Q: What does r²SCAN+rVV10 give for perovskite-type SrTiO$_3$ ((001) film, 0% biaxial strain, Cc, pseudocubic a ≤ b) (remark: this method missed its lab check; functionals disagree on how polar it is; the cell is polar, so this may be a frozen ferroelectric's response; its symmetry isn't settled; r2SCAN+rVV10 missed a lab check of how strain shifts anatase's soft mode; omits the quantum motion that keeps real SrTiO3 non-polar)?
A: The proportion of the ionic dielectric response along a arising from the soft phonon is 0.19 and the soft-mode dielectric strength normalised to the sum over all polar phonons (E ∥ b) is 0.19.

Q: What does DFT-LDA give for the 8-formula-unit CaTiO$_3$ perovskite supercell with 1 La substituted for Ca and 1 N for O (zero-stress geometry in P1, lowest-energy atomic arrangement found, axes chosen so that a$_{pc}$ ≤ b$_{pc}$ ≤ c$_{pc}$) (remark: the same calculation in r2SCAN+rVV10 missed its lab check; the perovskite cell's tilts and polarity may come from its cation order; functionals disagree on how polar it is; the cell is polar, so this may be a frozen ferroelectric's response)?
A: The proportion of the ionic dielectric response along a arising from the soft phonon is 0.26.